First-principles data

1. monoclinic Rb2NbVO6 (space group C2/m): r2SCAN meta-GGA calculated energy gap 3.42 eV
2. Li2CdZnP2 (space group P-4m2): HSE06 hybrid DFT calculated energy gap 1.88 eV
3. tetragonal KClF (space group I4/mmm): HSE06 hybrid DFT calculated energy gap 4.37 eV
4. hexagonal Mg5HfAl2B4 (space group P-6m2): GGA-PBEsol calculated energy gap 0.00 eV
5. LiZrNSe (space group Pmmn): r²SCAN+rVV10 calculated energy gap 1.67 eV
6. monoclinic ordered LiIn0.5Ga0.5O2 (space group Pc): HSE06 hybrid DFT calculated energy gap 3.97 eV
7. LiNbO3-type MgTiO3 (space group R3c): GW (G0W0@r²SCAN) calculated energy gap 5.68 eV [measured: MgTiO3 (geikielite, R-3): band gap 3.7 eV]
8. tetragonal Ni2RhH3 (space group I4/mmm): r2SCAN meta-GGA calculated energy gap 0.00 eV